Simulation summary

[DFT (r2SCAN)] RhGa5 (space group I4/mcm): ΔEf = -0.32 eV/atom
[r2SCAN+rVV10] MgCaSb2 (space group Pnma, orthorhombic): solar-weighted absorptance of an optically thick sample = 56 %, light transmittance τv of a 10 nm layer = 44 %, spectral width of the hyperbolic regime = 0.00 eV, absorptive part ε2 of the interband dielectric function averaged from 800 to 2500 nm = 19
[DFT (r2SCAN)] ZnAgSr2 (space group Fm-3m, cubic): V/N = 29.5 Å^3/atom
[DFT (r2SCAN)] PuMgBiO6 (space group P-31c, trigonal): hole eff. mass (ab plane) = 4.2 mₑ, hole mass parallel to the c-axis = 1.0 mₑ
[DFT (r2SCAN)] Co7Mg4As6 (space group Im-3m, cubic): bare conduction-electron plasma energy Ep = 1.98 eV, lowest plasmon excitation energy = 19.52 eV, solar-weighted absorptance of an optically thick sample = 47 %, light transmittance τv of a 10 nm layer = 22 %, absorptive part ε2 of the interband dielectric function averaged from 800 to 2500 nm = 29
[r2SCAN+U+rVV10] SnMn5Cl12 (space group C2/m, monoclinic): in-plane electron mass = 1.4 mₑ, density of states effective mass for electrons = 3.8 mₑ, conduction band effective density of states Nc at 300 K = 1.8e+20 cm⁻³, separation between the lowest conduction band and the next one of the same spin = 0.00 eV, energy distance to the bottom of the conduction band of opposite spin = 0.27 eV, valence-band hole effective mass = 7.7 mₑ
[DFT (r2SCAN)] Al2Y5Sb (space group I4/mcm, tetragonal): Sb atomic magnetic moment μ(Sb) = -0.04 μ_B
[r2SCAN+SOC] Ca2Fr3I2Br5 (space group I4/mmm, tetragonal): spin splitting ΔEVB = 0.00 meV, valence-band spin-splitting constant = 0.00 eV Å, conduction-band spin splitting = 0.00 meV, conduction-band spin-splitting constant α = 0.00 eV Å
[r2SCAN+U] Li3V2O4F2 (space group P21/m): formation energy relative to the convex hull = 79 meV/atom, mass per unit volume = 3.28 g/cm³
[DFT (r2SCAN)] Ti2Co3Pt3 (space group Pmmm): single-crystal elastic constant C44 = 178 GPa, single-crystal elastic constant C55 = 144 GPa, single-crystal elastic constant C66 = 149 GPa
[r2SCAN+U] K2NaCoN6O12 (space group Fm-3, cubic): formation energy relative to the convex hull = 99 meV/atom, mass per unit volume = 2.74 g/cm³
[DFT (r2SCAN)] Cr3Fe2Si2 (space group R3m): shear modulus = 125 GPa, Young's modulus E = 298 GPa, Poisson coefficient = 0.19, mass per unit volume = 6.85 g/cm³, inverse volume compressibility = 161 GPa, AU = 0.16